A C atom (in C6H18HfN3; bonded to 3 H and N; one of 6 alike) of the adsorbed product of the step Si-H* + Hf(NMe2)4 → Si-Hf(NMe2)3* + HNMe2 on 4H-SiC(0001) surface with each topmost Si atom capped by one H atom (adsorbate coverage of 1.02 per nm²) was studied in r²SCAN ΔSCF on r²SCAN+rVV10 geometries (remark: its lab check passed, but had no case like this; the product may have lower forms), where its C 1s XPS peak position on a binding-energy scale zeroed at the adsorbate-free surface's vacuum level and calibrated with one measured line equals 290.96 eV, its ΔEB(C 1s) relative to the substrate line equals 2.99 eV, its C 1s BE shift from the substrate line (initial-state part only) equals 1.17 eV and its final-state contribution to the C 1s core-level shift relative to the substrate peak equals 1.82 eV. Within r2SCAN meta-GGA, interstitial-type O defect near the boundary of non-crystalline SiO2 on non-crystalline InGaZnO4 (2.9 Å into the amorphous InGaZnO4 from interface 2, bonded to 2 O + 1 Zn at charge +2, bonded to 1 In + 1 Si + 2 Zn at charge -2) (remark: one site in one model; one charge is only metastable; the glass itself may hold the carrier; its depth differs with its charge; the same calculation in HSE06 missed its lab check) is found to have a (+2/+1) charge transition level above the VBM of amorphous InGaZnO4 of -0.22 eV. A full inhibitor layer of butanethiol (bound by BuSH + NH2* → C4H9S* + NH3) on α-cristobalite SiO2(101) surface with 4.9 NH2 groups per nm² (4.9 molecules per nm² in a 1.63 nm² surface cell) was studied in r²SCAN+rVV10 (remark: this method missed its lab check on layers' densities and losses; the slab has a lower form; this layer may not form), where its mean reaction energy per molecule equals -0.21 eV and its reaction energy of putting back the most weakly held molecule equals -0.26 eV. Within RPBE//rev-vdW-DF2, *CH3CH2CH2C → *CH2CH2CH2C + *H over Ir(111) (remark: not checked against measurements) is found to have a ΔE_rxn (species adsorbed separately) of 0.39 eV. a free-standing (111) film of 2 cation layers cut from polar orthorhombic (Pca21) ZrO2 (polar axis c, bare) was studied in HSE06 on r²SCAN+rVV10 geometries (remark: not checked against measurements; the k-mesh can miss a band edge), where its ionisation energy EI on the P+ side equals 7.60 eV, its IP (P⁻ surface) equals 7.98 eV, its P+ surface electron affinity equals 2.36 eV, its electron affinity of the negative polar surface equals 2.74 eV and its theoretical band gap (counting any surface states) equals 5.24 eV. AlN (wurtzite), Mg content 16.7% and Ta content 8.33% of cation sites ((0001) layer biaxially strained by +2%, one Al36Mg8Ta4N48 quasirandom cell, no configurational averaging) was studied in r²SCAN+rVV10 (remark: not checked against measurements), where its unit-cell dimension a equals 3.243 angstrom and its c-axis lattice parameter equals 4.937 angstrom. The reaction MoO2Cl2 → MoOCl2* + O* at a full inhibitor layer of CF3COOH (bound by CF3COOH → C2OF3* + O* + ½ H2; 3.9 per nm²) on clean (110) facet of Mo (slab cell with a surface area of 1.54 nm²) was studied in optB88-vdW//r²SCAN+rVV10 (remark: not checked against measurements; its electronic state is in doubt), where its apparent barrier (transition state vs. separated reactants) equals -1.30 eV, its barrier height measured from the adsorbed state equals 0.31 eV and its inhibitor-induced shift in transition-state energy (inhibited minus uninhibited surface, each at its best site) equals 3.33 eV. Within r²SCAN+rVV10, SiMe2(NMe2)2 adsorbed on a free monolayer of h-BN (intact molecule, surface coverage 0.74 nm^-2) is found to have a q_ads (Bader, net) of 0.00 e and a ΔE_vac on adsorption of -0.10 eV. Within CCSD(T)//ωB97X-D3(BJ), the gas-phase dissociative ionization e⁻ + AlH2(OMe) → AlH(OMe)⁺ + H + 2 e⁻ (remark: not checked against measurements) is found to have a thermodynamic energy threshold E_thr at 0 K of 10.40 eV. Within ωB97M-V//ωB97X-D3(BJ), the gas-phase dissociation AlCl2(OtBu)⁺ → AlCl(OtBu) + Cl⁺ (remark: not checked against measurements) is found to have a D(0 K) of 8.47 eV. Within r2SCAN meta-GGA, an O atom (bonded to 4 Zn; 3.00 Å from the defect) at interstitial H (charge -1; as a hydroxyl; nearest metals Zn at 2.4 Å, Zn at 2.4 Å, Zn at 2.5 Å, In at 2.8 Å and In at 2.9 Å) in a-In–Ga–Zn–O with cation ratio In:Ga:Zn = 3:1:2 (remark: such values missed their lab check; a learned potential made the glass; metals trap two of the electrons, and in HSE06 such forms are almost never as stable as charge +1) is found to have a ¹⁷O NMR quadrupolar coupling parameter C_Q of -1.37 MHz and an EFG asymmetry parameter η of 0.58. Within optB88-vdW//rev-vdW-DF2, CH3CC* → CH3C* + C* on Si-terminated Mo3Si(110) (remark: not checked against measurements) is found to have a ΔE_rxn (species adsorbed separately) of 0.91 eV. Within transition-state theory on HSE06-D3(BJ)//r²SCAN+rVV10, the reaction O-H* + SiCl4 → O-SiCl3* + HCl (first ligand exchange) on hydroxylated α-Al2O3(0001) with 15.3 bridging OH/nm² (lateral cell area of 1.37 nm²) (remark: r2SCAN+rVV10 missed its lab check on barriers) is found to have a log10 of the gas-surface reaction rate in s⁻¹ per free site at a reactant gas pressure of 1 Torr and 100 °C of -2.2, a log10 of the gas-surface reaction rate in s⁻¹ per free site at a reactant gas pressure of 1 Torr and 200 °C of -1.4, a log10 of the gas-surface reaction rate in s⁻¹ per free site at a reactant gas pressure of 1 Torr and 300 °C of -0.9, a log10 of the gas-surface reaction rate in s⁻¹ per free site at a reactant gas pressure of 1 Torr and 400 °C of -0.5, a log₁₀ of the first-order rate constant for reaction from the adsorbed state, in s⁻¹, at 100 °C of 1.7 and a log₁₀ of the first-order rate constant for reaction from the adsorbed state, in s⁻¹, at 200 °C of 3.8. An In atom (bonded to 4 O; to 5 O without the defect; 2.06 Å from the defect) at an O vacancy (charge 0; the missing O was bonded to 1 In, 1 Ga and 1 Zn; nearest metals Ga at 1.5 Å, Zn at 1.7 Å, In at 2.1 Å, Ga at 2.8 Å and Ga at 3.3 Å) in low-density amorphous structure of InGaZnO4 at 5.53 grams per cubic centimetre was studied in LAK on r²SCAN geometries (remark: such values missed their lab check, which had only other elements; a learned potential made the glass), where its ¹¹⁵In NQCC (C_Q) equals 163 MHz. A phosphorus monovacancy in InP (indium phosphide) (lowest-energy configuration for each charge state) was studied in DD-r²SCAN, where its relaxation volume in charge state -1 with the Fermi level at the valence band maximum equals -24.9 Å3, its defect relaxation volume in charge state -1 at EF = E_CBM equals -38.9 Å3, its lower bound over defect orientations of the formation energy change per unit tensile biaxial strain in the (001) plane, charge -1, Fermi level at VBM equals 18 meV/%, its largest (most positive) strain derivative of the formation energy among defect orientations, (001) biaxial tension, charge state -1, Fermi level at the valence band maximum equals 264 meV/%, its rate of change of the formation energy with uniaxial-stress tensile strain along [110], q = -1, Fermi energy at the valence band edge, lowest value over orientations equals 9 meV/% and its formation energy change per unit tensile strain under [110] uniaxial stress, highest value over orientations, q = -1, EF at the valence band maximum equals 131 meV/%. Within ωB97M-V//ωB97X-D3(BJ), gaseous HfH2F (name: fluorodihydridohafnium) is found to have a proportion of Hf 5d character in the extra electron's orbital in the optimised anion structure of 60 %, a proportion of Hf 6s character in the extra electron's orbital in the optimised anion structure of 33 %, a fraction of the relaxed anion's excess-electron orbital outside the occupied free-atom shells of 6 % and a r_rms (added-electron orbital, anion at its optimized geometry) of 2.1 angstrom. Si (Fd-3m) with In on 1.56% of the Si sites (7.7×10²⁰ cm⁻³) (periodic array of neutral dopants, at the undoped r2SCAN lattice, no spin-orbit coupling) was studied in LAK on r²SCAN geometries (remark: not checked against measurements), where its theoretical undoped band-gap energy Eg0 equals 1.137 eV. Within r²SCAN+rVV10, a 2-atom Pt cluster on bare monoclinic HfO2(-111) (lowest form found, unreacted with the surface) (remark: this method missed its lab check; a lower structure may have been missed) is found to have a per-atom energy with the bulk metal as zero of 2.23 eV and an energy released per atom on forming the adsorbed cluster from free gas-phase atoms (positive if exothermic) of 3.88 eV. Within ωB97M-V//ωB97X-D3(BJ), the gas-phase dissociative ionization e⁻ + Me-amd → CH3NC(CH3)N + CH3⁺ + 2 e⁻ (parent molecule: the neutral radical of the N,N'-dimethylacetamidinato ligand) (remark: not checked against measurements) is found to have a thermodynamic energy threshold E_thr at 0 K of 12.90 eV. Nitrogen displaced off-center from the silicon lattice site in Zr2Si (zirconium silicide) (I4/mcm) was studied in r2SCAN meta-GGA, where its Ω_rel (supercell size: 192 sites) equals -9.4 Å3, its shortest defect–Si distance equals 1.97 angstrom and its off-center displacement of the N defect atom equals 0.77 angstrom. Within RPBE on rescaled r²SCAN geometries, a free-standing (100) slab, 2.28 nm thick, of Rh (Fm-3m) (d = 12 ML, current parallel to [001], T = 300 K) (remark: not checked against measurements) is found to have a G_ball/W of 54.7 G₀/nm, a conductance per unit cross-section in the ballistic limit of 1.83 ×10¹⁵ S/m², a Sharvin conductance per unit area relative to the bulk value of 0.787 and a (σ/τ)/(σ/τ)_bulk at equal constant τ of 0.605. Within DFT (PBEsol), (Ga, Sc)-codoped ZrO2 in the antipolar Pbca structure (3.12% and 3.12% cation substitution, respectively, with compensating vacancies at 1.56% of O sites) (0 GPa, Zr30GaScO63 quasirandom supercell, single configuration) (remark: not checked against measurements) is found to have a shortest edge length of the pseudo-cubic unit cell of 5.018 angstrom, a median of the three pseudocubic lattice parameters of 5.073 angstrom and a largest of the three pseudocubic cell lengths of 5.234 angstrom. an O atom in an interstitial site of the asymmetric 70° (10 -6 -4 1)/(8 -6 -2 -9) GB in hcp Ru (137 sites prescreened with a machine-learned potential, this one at rank 56 from the most stable, 0.99 solute atoms per square nanometre) was studied in PBEsol + Landauer transport (remark: the same calculation in r2SCAN missed its lab check on pure metals' clean boundaries), where its increase in resistance-area product over the clean boundary equals 0.13 fΩ m², its RA product equals 0.893 fΩ m², its mean electron reflection probability for incidence from the (10 -6 -4 1) grain equals 55.7 %, its mean electron reflection probability for incidence from the (8 -6 -2 -9) grain equals 61.1 % and its Landauer conductance divided by cross-sectional area equals 0.6539 ×10¹⁵ S/m². Nitrogen substituting for oxygen complexed with magnesium substituting for hafnium in HfZrO4 (hafnium zirconium oxide) (Pc) (ordered alloy, lowest-energy configuration for each charge state) was studied in DD-r²SCAN (remark: the supercell may bias an open shell's anisotropy; not checked against measurements), where its minimum eigenvalue of the elastic dipole tensor P(q = +2), electron chemical potential at the VBM (positive for a defect that expands the host) equals -2.2 eV, its intermediate principal value of the force dipole tensor (elastic dipole, positive for dilation of the crystal) in the +2 charge state, EF at the valence band top equals 4.5 eV and its highest principal component of the elastic dipole tensor, P_max (charge state +2, Fermi level at the valence band maximum, positive for expansion of the host) equals 11.4 eV.